Calculated properties

| Crystal | Space group | Case | Theory | Remark | Lowest optical phonon at the zone centre (negative if imaginary) [cm⁻¹] |
|---|---|---|---|---|---|
| tetragonal calcium magnesium bismuth hydride (CaMgBiH) | P4/nmm | - | hybrid DFT (HSE06) | - | 66.74 |
| beta-MoSi2 | P6222 | +5.4% shear strain between [1-100] and [0001] | DFT (r2SCAN) | doubtful: differences from other cells or methods may come from unequal k-meshes, smearings or other settings | 198.1 |